Q: What does r2SCAN give for Pd2Ni5 (R-3m) (no spin) (remark: doubtful: it includes the strain energy of another functional's geometry)?
A: The ΔE relative to the ferromagnetic (FM) start is 153.9 meV per Ni atom.

Task: estimate the optB88-vdW result for cubic nickel (Fm-3m) (spin-paired calculation) (remark: doubtful: it includes the strain energy of another functional's geometry).
Answer: ΔE relative to the ferromagnetic (FM) start 52.70 meV per Ni atom

Q: What does rVV10 give for tetragonal BaNi2PAs (P4mm) (AFM, alternating (100) planes) (remark: doubtful: it includes the strain energy of another functional's geometry)?
A: The ΔE relative to the ferromagnetic (FM) start is 6.80 meV per Ni atom.

Task: estimate the PBE result for monoclinic ordered CsNiCl1.5I1.5 (Cm) (spin-paired calculation).
Answer: ΔE relative to the ferromagnetic (FM) start 535.2 meV per Ni atom

Task: estimate the PBEsol+U result for tetragonal SrMgNi4O8 (I-4m2) (spin-paired calculation) (remark: doubtful: it includes the strain energy of another functional's geometry).
Answer: ΔE relative to the ferromagnetic (FM) start 524.5 meV per Ni atom

Task: estimate the PBEsol+U result for La2NiSnO6 (P21/c) (spins alternating (001) planes) (remark: doubtful: it includes the strain energy of another functional's geometry).
Answer: ΔE relative to the ferromagnetic (FM) start -6.99 meV per Ni atom

Q: What does WC give for monoclinic PtNi6 (C2/m) (spin-paired calculation) (remark: doubtful: it includes the strain energy of another functional's geometry)?
A: The ΔE relative to the ferromagnetic (FM) start is 44.96 meV per Ni atom.

Q: What does PW91 give for rhombohedral Pd4Ni3 (R-3m) (spin-paired calculation) (remark: doubtful: it includes the strain energy of another functional's geometry)?
A: The ΔE relative to the ferromagnetic (FM) start is 116.2 meV per Ni atom.

Q: What does PBE give for rhombohedral bismuth nickelate (R3c) (spin-paired calculation)?
A: The ΔE relative to the ferromagnetic (FM) start is 16.85 meV per Ni atom.

Task: estimate the PBE result for rhombohedral nickel orthotellurate (R3) (spin-paired calculation) (remark: doubtful: it includes the strain energy of another functional's geometry).
Answer: ΔE relative to the ferromagnetic (FM) start 255.5 meV per Ni atom

Task: estimate the LDA result for CuAu-type NiPt (AFM, alternating (001) planes) (remark: doubtful: it includes the strain energy of another functional's geometry).
Answer: ΔE relative to the ferromagnetic (FM) start -5.79 meV per Ni atom

Q: What does PBE give for monoclinic PtNi3 (C2/m) (spin-paired calculation)?
A: The ΔE relative to the ferromagnetic (FM) start is 54.01 meV per Ni atom.